Calculated properties

[DD-r2SCANH with spin-orbit coupling] Ca₂PI in R3̄m: E_g^dir − E_g (DD-r2SCANH) = 0.35 eV
[Boltzmann equation in r2SCAN+rVV10, with S's mass set to 79] ordered GeSe₀.₅S₀.₅ in Pmc2₁, temperature: 300, mass of: S, mass: 79.0: average lattice thermal conductivity at 300 K (BTE, r2SCAN) with the atomic mass of one element changed = 4.86 W/(m·K), r2SCAN Boltzmann-transport lattice thermal conductivity κ_l along the best-conducting direction at 300 K after mass substitution on one element = 9.58 W/(m·K), r2SCAN BTE phonon thermal conductivity κ_ph in the direction of poorest heat conduction at 300 K, with one element assigned a different mass = 1.50 W/(m·K), κ_L,max/κ_L,min at 300 K (r²SCAN, BTE, mass of one element modified) = 6.37, mean phonon thermal conductivity of the isotopically pure crystal at 300 K from the Boltzmann transport equation in r2SCAN, with the mass of one element altered = 5.04 W/(m·K), average phonon linewidth-to-frequency ratio at 300 K from the r2SCAN Boltzmann transport equation with the mass of one element modified = 1.10 %
[r2SCAN meta-GGA] ordered K₁.₅Na₀.₅CrO₄(010) surface in C2/c, spin polarisation off: surface energy σ = 0.37 J/m^2
[r2SCAN+rVV10] K₂GeP₂ in Ibam: bulk modulus B = 28 GPa
[r2SCAN+U with the gap of HSE06, with independent particles] Sr₂GaNbO₆ in I4/m, gap: HSE06, wavelength: 193, period: 100, width: 30, height: 200: real part of the film's complex refractive index at 193 nm = 2.16, 193 nm k value of the film = 1.23
[r2SCAN meta-GGA] Sc₅Sb₄S in I4/mmm: hyperbolic bandwidth = 0.00 eV, chroma in the L*a*b* color space = 1, CIELAB lightness = 71, colour coordinate a* = 0.00, b* = 1, minimum plasma energy over polarizations = 1.97 eV
[linear response in r2SCAN] MgAgIn₁₄ in P4/mmm: dimensionless e-ph coupling constant = 1.03
[HSE06 hybrid DFT] MgGa₂SnAs₄ in I4̄2m: calculated lowest direct bandgap = 1.17 eV
[HSE06, with r2SCAN's spin-orbit correction] ordered Ba₀.₅Sr₀.₅CeO₃ in P2₁/m: calculated bandgap of the photodiode absorber = 3.95 eV
[HSE06 hybrid DFT] AlTa₂O₆ in P4₂/mnm: site magnetic moment (max.) = 0.19 μB, saturation magnetization = 0.00 T, ferromagnetic stabilization energy relative to the lowest competing magnetic order = -8 meV per magnetic atom
[r2SCAN+rVV10] ordered CdSe₀.₈S₀.₂ in Imm2: κ_lat along the a axis at 300 K from the phonon Boltzmann equation in r2SCAN = 4.97 W/(m·K), b-axis κ_l at T = 300 K obtained by solving the BTE with the r²SCAN functional = 4.12 W/(m·K), lattice thermal conductivity along the c axis at 300 K (BTE, r2SCAN) = 5.29 W/(m·K), phonon mean free path at 50% cumulative lattice thermal conductivity at 300 K (BTE, r2SCAN) = 125.9 nm, average LTC at 300 K excluding isotope scattering, from r2SCAN Boltzmann transport calculations = 4.86 W/(m·K), four-phonon scattering fraction for heat-carrying modes at 300 K from the Boltzmann transport equation with r2SCAN = 41.5 %
[r2SCAN meta-GGA] Ca₃Al₂O₆ in R3̄: formation energy per atom = -3.22 eV per atom; vs experiment: Ca3Al2O6 (Pa-3): formation enthalpy -3561 kJ/mol (298 K)
[r2SCAN meta-GGA] Pd₅B(112̄) surface in P2₁/c: work function = 4.77 eV
[an optimally tuned hybrid (PBE-based)] chalcopyrite BeSnAs₂: SR exact-exchange weight from optimal tuning = 24.0 %, mean-square spread of the Wannier orbital chosen for optimal tuning = 6.95 Å²
[r2SCAN meta-GGA] La₃ZnO(001) surface in Cmcm: work function = 2.47 eV
[perturbation theory (r2SCAN)] ordered Mg₀.₇₅Hg₀.₂₅Te in P4̄3m: high-frequency dielectric constant used as input to AMSET = 6.3
[G0W0 from r2SCAN] V2GaN in P63/mmc: inelastic lifetime τ of 2 eV electrons in the G0W0 approximation = 2.6 fs, inelastic mean free path (IMFP) of 2 eV electrons from G₀W₀ = 0.47 nm, inelastic mean free path (IMFP) of 5 eV electrons from G₀W₀ = 0.6 nm, G0W0 quasiparticle lifetime of holes 2 eV below the Fermi level = 4.2 fs, G0W0 hole inelastic mean free path at 2 eV = 1.1 nm
[r2SCAN meta-GGA] Sr3Sc2Ge3O12 in Ia-3d: crystallographic density D_x = 4.82 g/cm³, ΔE vs. competing phases = -44 meV per atom, cohesive energy of the solid = 5.86 eV per atom
[HSE06 hybrid DFT] AgHg2GaS4 in Pmn21, window: 150 450: wavenumber of the most intense Raman band in the 150–450 cm⁻¹ region at the HSE06 level = 241 1/cm, Raman scattering efficiency of the strongest peak in the 150–450 cm⁻¹ range (HSE06) = 710.2 10⁻⁹ per cm and steradian, HSE06 Raman efficiency summed over all non-longitudinal modes between 150 and 450 cm⁻¹ = 1921.7 10⁻⁹ per cm and steradian, HSE06 peak area of the strongest Raman mode in the 150–450 cm⁻¹ region, normalized to the area of the entire spectrum = 22 %, frequency of the highest optical mode at Γ calculated with the HSE06 hybrid functional, neglecting LO–TO splitting = 344 1/cm
[r2SCAN+U+rVV10] FeTiSbO6 in P42nm: crystallographic density D_x = 5.48 g/cm³, ΔE vs. competing phases = 6 meV per atom
[r2SCAN meta-GGA] HfO₂ in P3̄m1: r2SCAN high-frequency relative permittivity = 3.69; vs experiment: HfO2 (phase not stated): electronic permittivity 4 (from refractive index squared)
[QSGW] PdS in P4₂/mmc: minimum direct band gap (QSGW) = 1.01 eV; vs experiment: PdS (P42/m): band gap 1.6 eV
[Boltzmann equation in r2SCAN, with Lu's mass set to 114.8] corundum-type Lu₂S₃, temperature: 300, mass of: Lu, mass: 114.8: wave-like tunneling fraction of the lattice thermal conductivity at 300 K from the Boltzmann transport equation in r2SCAN with the mass of one element altered = 2.51 %, relative weight of four-phonon processes in the scattering of heat-conducting phonons at 300 K after changing the mass of one atomic species (r2SCAN Boltzmann transport) = 5.3 %, phonon MFP at 50% κ_L accumulation at 300 K from the r2SCAN BTE with the atomic mass of one element modified = 100.2 nm, lattice thermal conductivity along the a axis at 300 K from the Boltzmann transport equation in r2SCAN with the atomic mass of one element changed = 6.56 W/(m·K), r2SCAN lattice thermal conductivity κ_lat in the b direction at 300 K from the Boltzmann transport equation with one element's mass altered = 6.56 W/(m·K), c-axis lattice thermal conductivity at 300 K from the Boltzmann transport equation in r2SCAN with the atomic mass of one element altered = 8.13 W/(m·K)
[r2SCAN meta-GGA] Ag2InBSe4 in I-4, (102) surface: surface energy σ = 0.32 J/m^2